B-V2O5 by GGA-PBEsol (remark: doubtful: it includes the strain energy of another functional's geometry) → E_f -2.22 eV/atom; vs experimental value: V2O5 (Pmmn): formation enthalpy -1600 kJ/mol (298 K)
quaternary Heusler AlCoMnV by SevenNet-0 (machine-learned potential) → E_f -0.39 eV/atom
NiFeO2 (space group C2/m) by r²SCAN (remark: doubtful: it includes the strain energy of another functional's geometry) → E_f -1.18 eV/atom
W3Nb (space group R-3m) by GGA-PBEsol → E_f 0.47 eV/atom
SrLaInO4 (space group I4mm) by MACE-MPA-0 (machine-learned potential) → E_f -2.65 eV/atom
Ge3Si3N8 (space group P-6) by GGA-PBE (remark: doubtful: it includes the strain energy of another functional's geometry) → E_f -0.48 eV/atom
Zr5C2As3 (space group R-3m) by GGA-PBEsol → E_f -1.00 eV/atom
Zr2Ag (space group I4/mmm) by r²SCAN → E_f -0.11 eV/atom